Computed values

Formula; Symmetry; Case; Theory; Mean U_LR [eV]; Average metal–ligand intersite Hubbard V from linear response [eV]; d character of the VBM (PBEsol+U+V) [%]
NiV2Te2O10; P-1; element: V; PBEsol+U+V; 6.91; 1.27; 3
Ni₈Co₃Ge(PO₄)₈; P1, triclinic; element: Ni; PBEsol+U+V; 7.84; 0.83; 2
Ba₂V₃O₉; P2₁, monoclinic; element: V; PBEsol+U+V; 6.21; 1.44; 8
wolframite-type MnMoO₄; -; element: Mn; PBEsol+U+V; 7.50; 1.17; 23
spinel CoCr₂O₄; Fd3̄m, cubic; element: Co; PBEsol+U+V; 7.53; 1.14; 30
Cu₂HgO₄; I4₁/a, tetragonal; element: Cu; PBEsol+U+V; 12.46; 1.41; 2
CrGeSbO6; P42nm; element: Cr; PBEsol+U+V; 6.70; 1.18; 0.00
BaMnTeO6; P312; element: Mn; PBEsol+U+V; 7.41; 1.18; 3